Calculated properties

According to r2SCAN, Al substituting for Mo at the coincidence interface of tetragonal MoSi2(110) with TiN(001) (one solute atom per 1.06 nm², matched at 6:12 surface cells, rotated by 1.7°, TiN strained by 2.7% and -3.8%) (remark: this method missed its lab check; an idealized interface, with no sites tried inside the TiN; a lower, rearranged form isn't counted) has a Rice-Wang ΔW_sep per solute, solute retained on the cleaved MoSi2 surface (< 0 embrittling) of -1.00 eV and a change in ideal work of separation per unit area on solute segregation, solute remaining on the MoSi2 surface of -0.15 J m-2.
At the r2SCAN+rVV10//rev-vdW-DF2 level, SiH4* → SiH3* + H* on Cp-precovered Mo(110) (2.3 Cp/nm²) (1.75 nm² cell) (remark: the same calculation in rev-vdW-DF2 missed its lab check on clean surfaces' barriers; an adsorbed state may be short-lived; it may split as it lands) shows an energy barrier for the surface reaction from the adsorbed initial state of 0.01 eV.
According to ωB97X-D3(BJ), gaseous Rh(GeH2Cl)Cl2 has a μ_tot of 1.63 D.
At the one-shot HSE06 on r2SCAN+rVV10 orbitals and geometries level, a polar o-phase (Pca21) HfO2 (100) film with 6 layers of metal ions and vacuum on both sides (polar axis c, 1×2 cell, bare, doped with 2 Dy for Hf and 1 O vacancy per 51 Å² cell, dopants in the second cation layer) (remark: the same calculation in r2SCAN+rVV10 missed its lab check; the doped film is only metastable with the dopants in the middle; includes a rearrangement of a face with the dopants in the middle) shows a Dy segregation energy from the middle of the slab, negative values favourable of -0.169 eV per Dy.
At the BEEF-vdW on rev-vdW-DF2 geometries level, an ordered monolayer of the carboxylic acid C11H5F17O2 (R-COOH → RCOO* + H*, R = 1H,1H,2H,2H-perfluorodecyl, H* on a surface anion) on rutile GeO2, clean (110) surface (2.8 molecules per nm², 1 per cell) (remark: this kind of calculation missed its lab check; sensitive to the slab's thickness; such changes were mostly too negative) shows a work function change upon coating (vacuum level shift, no band bending) of -1.13 eV.
At the r2SCAN level, an O atom (neighbours Ga at 1.83 Å (which has 4 O), Ga at 2.01 Å (5 O), Ga at 2.10 Å (5 O); 2.22 Å from the defect) at an O vacancy (charge +2; the missing O was bonded to 3 Ga; nearest metals Ga at 1.8 Å, Ga at 2.5 Å, Ga at 2.5 Å, Ga at 2.5 Å and Ga at 3.1 Å) in amorphous Ga2O3 (remark: not checked against measurements; a learned potential made the glass; includes a lasting rearrangement of the glass; without the cell's charged background, about 0.2 eV higher per unit of positive charge; with the core hole its sign may differ) shows an initial-state O 1s core-level binding energy shift relative to the O average in the defect-free film of 0.33 eV and an O 1s BE shift (initial state only, same atom, defective minus pristine) of 0.88 eV.
At the RPBE on r2SCAN geometries level, a Ni_i center in NbB2 [#191] (remark: not checked against measurements; it pushes an atom of B off its site) shows a Ni defect formation energy (reference: elemental bulk Ni) of 4.53 eV.
According to PBEsol, monoclinic (P21/c) Hf0.5Zr0.5O2 with Si on 3.12% of the cation sites and Ce on 3.12% of the cation sites (stress-free, one quasi-random Hf15Zr15SiCeO64 cell) (remark: not checked against measurements) has an E − E_Pca2_1 of -42.7 meV per formula unit.
At the HSE06 level, a substitutional As at a Si dangling-bond site with two C and one N back bonds near the nitrided SiO2/4H-SiC(11-20) interface (0.7 Å into the 4H-SiC from interface 2) (remark: one site in one model; one charge is only metastable; this method missed its lab check) shows a (+1/0) charge transition level above the VBM of 4H-SiC of -0.04 eV, a (0/-1) charge transition level above the VBM of 4H-SiC of 4.03 eV, a (0/-2) charge transition level above the VBM of 4H-SiC of 3.91 eV and a (-1/-2) charge transition level above the VBM of 4H-SiC of 3.80 eV.
At the r2SCAN level, an In atom (bonded to 5 O; 2.67 Å from the defect) at interstitial H (charge +1; as a hydroxyl; nearest metals Ga at 2.2 Å, Zn at 2.4 Å, Zn at 2.4 Å, Zn at 2.5 Å and In at 2.7 Å) in amorphous InGaZnO4 (cooled at 3 K/ps) (remark: not checked against measurements; a learned potential made the glass; without the cell's charged background, about 0.2 eV higher per unit of positive charge; with the core hole its sign may differ) shows an initial-state In 1s core-level binding energy shift relative to the In average in the defect-free film of -0.04 eV and an In 1s BE shift (initial state only, same atom, defective minus pristine) of 0.17 eV.
According to LAK with a full core hole on r2SCAN geometries, an O atom (neighbours In at 2.00 Å (which has 4 O), In at 2.13 Å (6 O), In at 2.14 Å (6 O); 2.74 Å from the defect) at an O vacancy (charge +2; the missing O was bonded to 4 In; nearest metals In at 2.3 Å, In at 2.5 Å, In at 2.5 Å, In at 2.7 Å and In at 3.7 Å) in amorphous In2O3 (remark: such values missed their lab check; a learned potential made the glass) has a ΔE_onset (O K-edge XAS, relative to the same atom without the defect) of -0.45 eV and a shift in the center of gravity of the O K-edge absorption relative to the same atom without the defect of 0.13 eV.
According to HSE06 ΔSCF on r2SCAN+rVV10 geometries, a Hf atom (bonded to 3 N and 5 C, and to 2 O of the surface) of intact adsorbed HfCp(NMe2)3 on clean monoclinic HfO2(001) surface (coverage 0.95 per nm²) (remark: its lab check passed, but had no case like this; the surface is metastable, as it has a lower form; partly dissociated, with a bond stretched by over 18%; a bond of the surface opens; less sure for a transition metal in a compound) has a XPS chemical shift of Hf 4f7/2 from the substrate component of -0.80 eV.
According to DD-PBE0 on HSE06 geometries, the Si_Hf–F_O complex in HfSiO4 [#141] (charge 0, spin 1/2, about C1 symmetry, nucleus: Hf with 8 O at 2.05 to 2.30 Å, 3.17 Å from the atom with the most spin) (remark: the isotropic part lacks core polarization) has a Hf-177 isotropic HFCC of 1.93 MHz and a ¹⁷⁷Hf dipolar HFC A_dip (A∥ = A_iso + 2A_dip) of 0.17 MHz.
At the level of a mean-field microkinetic model on RPBE//rev-vdW-DF2 (worse than guessing on published processes), Rh growth on Rh(211) by thermal ALD with sequential exposures to Rh(hexafluoroacetylacetonate)(CO)2 and H2O (doses: 10 Pa for 2 s then 100 Pa for 10 s, with 5 s purges, hfac: hexafluoroacetylacetonate) (remark: this model missed its lab check; every site acts as a step edge in the model; the precursor already loosens a ligand as it lands; the model has no sink for the precursor's carbon, so any that stays limits growth; self-limited growth) shows a net number of Rh atoms deposited per unit area per cycle at 200 °C of 4.0 atoms/nm², a net number of Rh atoms deposited per unit area per cycle at 300 °C of 4.0 atoms/nm² and a net number of Rh atoms deposited per unit area per cycle at 400 °C of 2.5 atoms/nm².
According to r2SCAN molecular dynamics, one impact of a neutral 25 eV Ar atom on low-quartz SiO2(0001) with 5.6 HCl per nm² in addition to 9.7 geminal silanols per nm² (incident along the normal, aimed at a point 0.1 Å from the highest Si atom, on a line that passes 1.22 Å from Cl 0.6 Å above the top and 0.10 Å from Si 1.1 Å below the top, slab at 0 K) (remark: not checked against measurements; a longer run might end differently; one trajectory, not a mean) has a N_broken (slab bonds, final) of 0.00.
At the r2SCAN level, an In atom (bonded to 5 O at 2.07 to 2.22 Å) in amorphous oxide of In and Zn in the atomic ratio 5:1 (defect-free, quenched sample 4) (remark: such values missed their lab check, which had only other elements; a learned potential made the glass; the sign means little, as η is near 1) shows a ¹¹⁵In NQCC (C_Q) of 204 MHz and an asymmetry parameter of the nuclear quadrupole interaction of 0.96.
At the HSE06 level, the Ti_Si–C_Si complex in 4H-SiC (4H polytype, charge -1, spin 1/2, on the quasi-cubic site of Si and the quasi-cubic site of Si, about C1 symmetry, nucleus: Ti with 4 C at 2.05 to 2.10 Å, part of the defect and with the most spin) (remark: transition-metal guests' couplings missed their lab check; the orbital term is left out, and may be large) shows an A_dip(⁴⁷Ti) (A∥ = A_iso + 2A_dip) of -12.1 MHz.
At the PBEsol level, the band of the symmetric Ni-Mo stretch of Mo bonded to Cl, three Ni and two O (mixed with the motion of the slab's own bonds; one mode per cell) at the reacting site after the step MoO2Cl2 → MoO2Cl* + Cl* on Ni(111) with no preadsorbed species (0.8 nm² cell) (remark: such values missed their lab check in r2SCAN+rVV10; the product may have lower forms) shows a harm. freq. of 305 cm-1.
According to HSE06-D3(BJ)//r2SCAN+rVV10, the reaction C3H7* → H* + C3H6(g) (β-hydride elimination; the group's β H atom goes to a surface Ge atom that is two bonds from its site) at the two atoms of one dimer (Ge-C3H7 and Ge-H) on otherwise clean Ge(001)-2×1 (2.56 nm² cell) (remark: not checked against measurements) has a reaction energy to the separated products of 2.03 eV, a ΔE_r to the adsorbed product state, prior to desorption of 1.19 eV and an E_des of the gaseous product of 0.84 eV.
According to r2SCAN+rVV10, lone sodium atom on a free-standing one-layer 1H-MoS2 membrane with a small pore of two neighbouring missing S columns (where it lands) has a minimum Na–S separation of 3.08 Å.
According to r2SCAN+rVV10 on rev-vdW-DF2 geometries, an ordered monolayer of the thiol C12H26S (R-SH → RS* + ½ H2, R = dodecyl) on bare (110)-oriented copper surface (remark: not checked against measurements; without the metal adatoms that real thiolates bind; a thicker slab binds a little more weakly; a small difference, which magnifies errors) has an incremental reaction energy per added molecule (3.72 → 4.46 nm⁻², negative if exothermic) of -3.2 eV and an incremental reaction energy per added molecule (4.46 → 5.58 nm⁻², negative if exothermic) of -2.5 eV.
According to DD-r2SCAN, a Si_La center in hexagonal La2O3 [#164] (net spin 1 μB at charge 0 and 0 μB at charge -1, in a metastable form at charge 0) (remark: one charge is never the lowest (negative U); such barriers missed their lab check, and real ones can be far lower) has an E_b,n (classical, CC diagram, q = 0 before capture) of 0.05 eV and a Marcus barrier height for electron trapping at the defect with charge 0 of 0.03 eV.
At the r2SCAN+rVV10 level, the reaction Si-N + CH3OH → Si-OCH3 + H-N of one molecule with one Si-N bond in a-Si2N2O (at one 1.72 Å bond picked as typical, with the attacked Si bonded to 4 N, and the leaving N to 3 Si at angles of 118° and 128° to the bond, in the product) (remark: a learned potential made the glass; other bonds change too; the attacked bond doesn't fully break) shows an atoms-in-molecules (AIM) charge on the Si undergoing attack of 3.11 e, a Bader charge q(N) of the leaving atom of -2.04 e, a Bader charge of the oxygen from the molecule of -1.46 e and a Bader charge of the transferred hydrogen of 0.48 e.
According to RPBE//r2SCAN+rVV10, the reaction 1/2 H2(g) → H(surface) on initially bare β-Si3N4(10-10), after adsorbing 13.6 H per nm² (1.32 nm² cell) (remark: not checked against measurements; a rebuilt layer, which a real surface needn't reach) has a mean reaction energy between zero coverage and this coverage of -0.83 eV and a mean reaction energy between 9.1 nm⁻² and this coverage of 0.30 eV.